DFT-PBEsol run on O6 S1 Sn1 Sr1 [P312] (remark: without LO-TO splitting) finished: ω_max(Γ) = 723 1/cm
DFT-r2SCAN run on Bi1 Br3 I3 Na2 Tl1 [P1] finished: formation energy from the elements = -1.2 eV per atom
DFT-PBEsol run on ordered CsNbTe0.5S0.5Se2 [P1] finished: wavenumber of the lowest-lying optical phonon at the Brillouin zone centre (negative if imaginary) = 31.75 1/cm
DFT-PBEsol run on Ag1 Bi1 Cu1 [P63mc] finished: formation energy from the elements = 0.2 eV per atom
DFT-r2SCAN run on Au1 Sn2 [Pnnm], biaxially strained by +4.5% in the (010) plane finished: computed band-gap energy = 0.0 eV [observed: unstrained Au1 Sn2 (Pbca): band gap 0 eV (a metal, no gap)]
DFT-PBEsol run on Cd4STe3 [Cm] finished: wavenumber of the lowest-lying optical phonon at the Brillouin zone centre (negative if imaginary) = 28.38 1/cm
r2SCAN+rVV10 run on MgCd5ZnTe7 [R3m] finished: mean atomic volume = 33 A^3/atom
DFT-r2SCAN run on Ca4 Mg1 S1 Te4 [Immm] finished: formation energy from the elements = -1.8 eV per atom
HISS run on Cu1 Mg1 Ti1 Zn1 [F-43m] finished: computed band-gap energy = 0.0 eV
DFT-PBEsol run on As2 B2 Ga1 N1 [P3m1] finished: mean atomic volume = 13 A^3/atom
DFT-r2SCAN run on ordered ZrGeTe0.5Se0.5 [P4mm] finished: mean atomic volume = 21 A^3/atom
HSE12+SOC run on BaGaSi [Pmmm] finished: mean atomic volume = 27 A^3/atom
rMS-RPBEl run on Co1 Cu1 Sn4 [P4/mmm] finished: computed band-gap energy = 0.0 eV
DFT-PBEsol run on Cu4 La1 Pt1 [P-6m2] finished: formation energy from the elements = -0.3 eV per atom
DFT-r2SCAN run on Hf1 Pd1 Sc2 [P4/mmm], constrained to the Sc2HfCu lattice finished: in-plane ρ0 × λ (⊥ c) = 9.407 10⁻¹⁶ Ω m², product of resistivity and electron mean free path along the c direction = 12.96 10⁻¹⁶ Ω m²
DFT-PBEsol run on Fr2CsI3Cl6 [C2/m] finished: mean atomic volume = 35 A^3/atom
PBE0 run on ordered Mg0.25Cd0.5Hg0.25Te [Pm], external pressure of 6 GPa finished: computed band-gap energy = 2.3 eV
MACE-MPA-0 (machine-learned potential) run on ordered Si0.5Sn0.5 [P63mc], under biaxial strain of -1.5% in the (0001) plane, other dimensions fixed finished: wavenumber of the lowest-lying optical phonon at the Brillouin zone centre (negative if imaginary) = 34.62 1/cm
PET-OMat-S (machine-learned potential) run on Co3IrGeSi3 [R3] finished: elastic stiffness constant C44 = 84.58 GPa, Poisson's ratio from the Hill-averaged bulk and shear moduli = 0.317, aggregate compressional wave velocity VP = 5.868 km/s, transverse sound velocity vt of the polycrystalline aggregate = 3.037 km/s, Debye temperature derived from elastic moduli = 442.1 K
HLE17 run on Cd1 Cl6 Cs1 Tl1 [P312], biaxially strained by +0.75% in the (0001) plane finished: computed band-gap energy = 2.8 eV
DD-RSH-CAM run on Au1 C2 N3 [Cmcm], under biaxial strain of +2.4% in the (001) plane, other dimensions fixed (remark: doubtful: the step to a band edge, which was taken from another method's bands, may not hold here) finished: computed Eg^dir = 4.997 eV
DFT-PBEsol run on Mo4 Nb2 Pt1 Rh1 [Pmmm] finished: B0 = 262 GPa
DFT-PBEsol run on Bi1 H1 Na2 [I4mm] (remark: doubtful: two programs disagree under PBEsol) finished: wavenumber of the lowest-lying optical phonon at the Brillouin zone centre (negative if imaginary) = 65.12 1/cm
DFT-HSE06 run on Al1 Ni4 Y1 [Cmmm] finished: B0 = 144 GPa